compound & symmetry & functional & result \\
\hline
ordered Hg0.375Cd0.625S0.625Se0.375 & No. 156 & DFT (PBEsol) & elastic tensor component C44 13.66 GPa; Poisson's ratio (Voigt–Reuss–Hill average) 0.373; polycrystalline longitudinal sound velocity 3.550 km s⁻¹; transverse acoustic velocity vT in polycrystalline form 1.599 km s⁻¹; θD from elastic constants 180.8 K \\
intermetallic Nb7Pt & No. 123 & GFN1-xTB (tight binding) & elastic tensor component C44 53.59 GPa; Poisson's ratio (Voigt–Reuss–Hill average) 0.330; polycrystalline longitudinal sound velocity 4.146 km s⁻¹; transverse acoustic velocity vT in polycrystalline form 2.089 km s⁻¹; θD from elastic constants 264.6 K \\
ordered BeSn0.5Ge0.5P2 & No. 82 & PET-OMAD-S (machine-learned potential) & elastic tensor component C44 62.67 GPa; Poisson's ratio (Voigt–Reuss–Hill average) 0.240; polycrystalline longitudinal sound velocity 6.238 km s⁻¹; transverse acoustic velocity vT in polycrystalline form 3.647 km s⁻¹; θD from elastic constants 456.1 K \\
intermetallic VRh2Pt & No. 123 & PET-OMAD-S (machine-learned potential) & elastic tensor component C44 190.0 GPa; Poisson's ratio (Voigt–Reuss–Hill average) 0.254; polycrystalline longitudinal sound velocity 5.885 km s⁻¹; transverse acoustic velocity vT in polycrystalline form 3.379 km s⁻¹; θD from elastic constants 468.4 K \\
strontium gold platinum silicide SrAuPtSi2 & No. 119 & PET-OMAD-S (machine-learned potential) & elastic tensor component C44 62.94 GPa; Poisson's ratio (Voigt–Reuss–Hill average) 0.304; polycrystalline longitudinal sound velocity 4.176 km s⁻¹; transverse acoustic velocity vT in polycrystalline form 2.216 km s⁻¹; θD from elastic constants 278.2 K \\
intermetallic Ag5Sn & No. 5 & MACE-MPA-0 (machine-learned potential) & elastic tensor component C44 18.45 GPa; Poisson's ratio (Voigt–Reuss–Hill average) 0.366; polycrystalline longitudinal sound velocity 3.056 km s⁻¹; transverse acoustic velocity vT in polycrystalline form 1.407 km s⁻¹; θD from elastic constants 177.0 K \\
ordered Cs0.5Rb0.5CdAs & No. 164 & PET-OMat-S+D3(BJ) (machine-learned potential) & elastic tensor component C44 12.51 GPa; Poisson's ratio (Voigt–Reuss–Hill average) 0.229; polycrystalline longitudinal sound velocity 3.147 km s⁻¹; transverse acoustic velocity vT in polycrystalline form 1.865 km s⁻¹; θD from elastic constants 191.0 K \\
intermetallic AgCu2AuSn2 & No. 107 & PET-OMat-S (machine-learned potential) & elastic tensor component C44 31.59 GPa; Poisson's ratio (Voigt–Reuss–Hill average) 0.354; polycrystalline longitudinal sound velocity 3.407 km s⁻¹; transverse acoustic velocity vT in polycrystalline form 1.621 km s⁻¹; θD from elastic constants 204.4 K \\
Ru2AlGa & P4/mmm & PET-OMat-S (machine-learned potential) & elastic tensor component C44 114.2 GPa; Poisson's ratio (Voigt–Reuss–Hill average) 0.298; polycrystalline longitudinal sound velocity 5.947 km s⁻¹; transverse acoustic velocity vT in polycrystalline form 3.187 km s⁻¹; θD from elastic constants 442.8 K \\
intermetallic Pd2AuCu & No. 123 & PET-OMat-S (machine-learned potential) & elastic tensor component C44 60.97 GPa; Poisson's ratio (Voigt–Reuss–Hill average) 0.375; polycrystalline longitudinal sound velocity 3.914 km s⁻¹; transverse acoustic velocity vT in polycrystalline form 1.749 km s⁻¹; θD from elastic constants 237.4 K \\
ordered In0.8Al0.2N & No. 160 & MACE-MPA-0 (machine-learned potential) & elastic tensor component C44 44.31 GPa; Poisson's ratio (Voigt–Reuss–Hill average) 0.318; empirically estimated Vickers hardness 7.812 GPa; polycrystalline longitudinal sound velocity 5.604 km s⁻¹; transverse acoustic velocity vT in polycrystalline form 2.897 km s⁻¹; θD from elastic constants 391.6 K \\
SrGa2Ge2O8 & P-3 & DFT (PBEsol) & elastic tensor component C44 24.82 GPa; highest Γ-point phonon frequency of the simulation cell 1007 cm⁻¹; Poisson's ratio (Voigt–Reuss–Hill average) 0.347; polycrystalline longitudinal sound velocity 5.478 km s⁻¹; transverse acoustic velocity vT in polycrystalline form 2.654 km s⁻¹; θD from elastic constants 358.7 K \\